Computed values

With r2SCAN, we obtain for the Ti3SiC2/CdSe (0001) contact an interfacial energy σ of -1.13 J m⁻².
With r2SCAN, we obtain for the YIn/ZnO (0001) contact an interfacial energy σ of -4.86 J m⁻².
With r2SCAN, we obtain for the HfNi2Ga/InAlAs2 (001) contact an interfacial energy σ of 0.71 J m⁻².
With r2SCAN, we obtain for the VRh3/SiGe (110) contact an interfacial energy σ of -1.05 J m⁻².
With r2SCAN, we obtain for the Au5Sn/AlGaN2 (0001) contact an interfacial energy σ of 0.79 J m⁻².
Calculations on the ZrGe2/c-BN (110) contact with r2SCAN yield an interfacial energy σ of 2.63 J m⁻².
With r2SCAN, we obtain for CoGa on ZnO(000-1) an interfacial energy σ of 1.25 J m⁻².
With r2SCAN, we obtain for CoSn2 on H-terminated diamond(111) an interfacial energy σ of -0.44 J m⁻².
Calculations on the AuCu/AlGaN2 (000-1) contact with r2SCAN yield an interfacial energy σ of 1.81 J m⁻².
Calculations on the TiCu2Al/InGaP2 (110) contact with r2SCAN yield an interfacial energy σ of 0.57 J m⁻².
With r2SCAN, we obtain for the TiSi/Si (111) contact, with C segregation an interfacial energy σ of 1.46 J m⁻².
Calculations on ScIn3 on SiGe(001) with r2SCAN yield an interfacial energy σ of 0.64 J m⁻².